Calculated properties

Task: estimate the DFT (r2SCAN) result for fcc Cu symmetric tilt Σ5 (210)/[001] GB with Ge solute (area per solute atom of 0.86 nm²) (remark: not checked against measurements).
Answer: free surface segregation energy E_seg (bulk Cu substitutional reference, as-cleaved solute site, exothermic negative) -0.93 eV